Formula, System, Method, Remark, Result
"Si(111), with one F on each top Si atom", "etch step (*Si)3Si• + C2F6(g) → (*Si)3SiF + CF3(CF2)(g) (the dangling bond taking F from C2F6), 1.15 nm² cell", HSE06-D3(BJ)//r²SCAN+rVV10 with a ωB97M-V cluster correction, r2SCAN+rVV10 missed its lab check on barriers; semilocal DFT tends to lower or remove radicals' barriers, "activation barrier (from the adsorbed state) 1.37 eV; transition-state energy (relative to the separated reactants) 1.17 eV; reverse barrier (from the adsorbed products) 1.64 eV; overall barrier (largest rise from any state to a later one, desorption included) 1.37 eV"
α-cristobalite SiO2(101) with 4.9 single silanols per nm², "etch step (*CH2)SiF2(CH3) + HF(g) → *CH3 + SiF3(CH3)(g) (HF breaking the last Si-C back bond), 1.63 nm² cell", rev-vdW-DF2//r²SCAN+rVV10, r2SCAN+rVV10 missed its lab check on barriers, activation barrier (from the adsorbed state) 1.79 eV; transition-state energy (relative to the separated reactants) 1.23 eV; reverse barrier (from the adsorbed products) 2.66 eV
"W (110), bare", "reaction Mo(C6H6)2 → C12H11Mo* + H* (by C-H scission) at a full inhibitor layer of butanethiol (bound by BuSH → C4H9* + S* + ½ H2; 2.7 per nm²), less one molecule per cell,, A = 1.48 nm² per cell", r²SCAN+rVV10, "not checked against measurements; a higher saddle may lie on the way; a spectator ligand has slipped on or left its metal; an unconfirmed saddle; the inhibitors move aside, over an unknown barrier", activation barrier (from the adsorbed state) 0.53 eV
"fluorinated bixbyite Y2O3(111), F areal density 3.1 × 10¹⁴ cm⁻²", "ligand transfer F* + Si(CH3)4 → CH3* + SiF(CH3)3, which hands CH3 to a top Y atom (originally bonded to 3 O and 3 F), surface area of 1.94 nm² per cell", HSE06-D3(BJ)//r²SCAN+rVV10, r2SCAN+rVV10 missed its lab check on barriers, "activation barrier (from the adsorbed state) 2.84 eV; transition-state energy (relative to the separated reactants) 2.24 eV; reverse barrier (from the adsorbed products) 2.10 eV; overall barrier (largest rise from any state to a later one, desorption included) 2.84 eV"
β-Si3N4(0001) surface with 6.0 NH2 groups and 6.0 NH groups per nm², "etch step (*N)2(*NH)SiH + H2O(g) → (*N)2SiH(OH)···*NH2 (H2O adding across the Si-N back bond (to *NH)), simulation cell of 1.50 nm²", RPBE//r²SCAN+rVV10, r2SCAN+rVV10 missed its lab check on barriers, activation barrier (from the adsorbed state) 1.89 eV; transition-state energy (relative to the separated reactants) 1.74 eV; reverse barrier 0.73 eV
amorphous Al2O3 surface with an OH density of 7.2 nm⁻², "reaction [C6H6N]* + Mo(C6H6)2 → [C6H6N]Mo(C6H6)* + C6H6 at a full inhibitor layer of aniline (bound by aniline + OH* → C6H6N* + H2O; 4.5 per nm²), A = 1.11 nm² per cell", optB88-vdW//r²SCAN+rVV10, "not checked against measurements; a higher saddle may lie on the way; from a constrained structure, not a true saddle; one patch of a glass that a learned potential made; the slab has a lower form", activation barrier (from the adsorbed state) 5.43 eV
bare TiN(100) surface, "reaction Zr(NMe2)4 → Zr(NMe2)3* + NMe2* (Zr(NMe2)4 = tetrakis(dimethylamido)zirconium), A = 1.16 nm² per cell", RPBE//r²SCAN+rVV10, r2SCAN+rVV10 missed its lab check on barriers; crowded by its periodic images, activation barrier (from the adsorbed state) 1.29 eV; transition-state energy (relative to the separated reactants) 1.87 eV
Al2SiO5 in non-crystalline form, "reaction Al-O + H2O → Al-OH + H-O of one molecule with one Al-O bond, bond with the minimum transition-state energy among those sampled", r²SCAN+rVV10, "barely checked against measurements; a learned potential made the glass; probably about 0.2 eV too low, to judge by coupled cluster on molecules; the search is unsure in glasses with a metal; a higher saddle may lie on the way", activation barrier (from the molecule's lowest state beside the bond) 0.55 eV
"Si0.75Ge0.25(001)-(2×1) at the Si in-plane lattice parameter (ε = −1.0%), otherwise clean", "reaction Cl* + H* → HCl(g) (recombinative desorption) at the two atoms of one dimer (Si-Cl and Ge-H), A = 2.36 nm² per surface cell", HSE06-D3(BJ)//r²SCAN+rVV10, r2SCAN+rVV10 missed its lab check on barriers; no saddle was found; one random arrangement of the alloy, "activation barrier 2.38 eV; overall barrier (largest rise from any state to a later one, desorption included) 2.38 eV"
"Mo (110), bare", "reaction C5H13O2Si* → C3H7* + C2H6O2Si* at a full inhibitor layer of trimethoxy(propyl)silane (bound by Si(nPr)(OMe)3 → SiC5H13O2* + CH2O* + ½ H2; 2.0 per nm²), A = 1.54 nm² per cell", r²SCAN+rVV10, this method missed its lab check on layers' densities and losses; a higher saddle may lie on the way, activation barrier 0.88 eV
"H-covered Si(001)-2×1, with its top layer of Ge", "reaction H* + H* → H2(g) (recombinative desorption) with one atom from each of two neighbouring top atoms that aren't dimerised (GeH-H and GeH-H), A = 2.36 nm² per surface cell", HSE06-D3(BJ)//r²SCAN+rVV10 with a CCSD(T) cluster correction, r2SCAN+rVV10 missed its lab check on barriers; a lower path may exist, activation barrier 2.38 eV; reverse barrier (from the adsorbed products) 2.47 eV
"Ru (0001), bare", "reaction [C2H2O2]H* + RuO4 → [C2H2O2]ORuO2(OH)* at a full inhibitor layer of acetic acid (bound by AcOH → C2H3O2* + ½ H2; 7.6 per nm²), A = 1.57 nm² per cell", rev-vdW-DF2//r²SCAN+rVV10, "not checked against measurements; from a constrained structure, not a true saddle; the adsorbed precursor is ionized, so this holds only at about one per cell", activation barrier (from the adsorbed state) 1.34 eV
amorphous HfO2 surface with an OH density of 6.7 nm⁻², "reaction ZrCp(NMe2)3 → Zr(C5H5)(NMe2)2* + NMe2* (ZrCp(NMe2)3 = (cyclopentadienyl)tris(dimethylamido)zirconium), A = 1.19 nm² per cell", HSE06-D3(BJ)//r²SCAN+rVV10, r2SCAN+rVV10 missed its lab check on barriers; a lower path may exist; includes a rearrangement of the surface; one patch of a glass that a learned potential made; the saddle may be that of another motion, activation barrier (from the adsorbed state) 1.35 eV
bare Cu(111), "reaction HCOOH → CHO2* + H* (by C-H scission), 0.88 nm² cell", rev-vdW-DF2//r²SCAN+rVV10, r2SCAN+rVV10 missed its lab check on barriers, activation barrier (from the adsorbed state) 1.20 eV; transition-state energy (relative to the separated reactants) 0.80 eV
Si4O5N2 in non-crystalline form, "reaction Si-N + NH3 → Si-NH2 + H-N of one molecule with one Si-N bond, single representative site, d(Si–N) = 1.71 Å, attacked Si coordination: 1 O + 3 N, leaving N coordination: 3 Si, ∠Si–N–Si = 113° and 119° to the breaking bond", r²SCAN on r²SCAN+rVV10 geometries, "barely checked against measurements; a learned potential made the glass; other bonds change too; probably about 0.2 eV too low, to judge by coupled cluster on molecules; includes the molecule's move from another atom, where it may react more easily; the attacked bond doesn't fully break", activation barrier (from the molecule's lowest state beside the bond) 2.55 eV
"Cu2O(100) model of the Cu native oxide, with 5.6 bridging OH sites per nm²", "reaction O-H* + Ru(chd)(CO)3 → O-Ru(CO)3(chd·H)* (Ru(chd)(CO)3 = tricarbonyl(1,3-cyclohexadiene)ruthenium), A = 1.43 nm² per cell", r²SCAN+rVV10, this method missed its lab check on barriers; a lower path may exist, activation barrier (from the adsorbed state) 1.45 eV; transition-state energy (relative to the separated reactants) 0.66 eV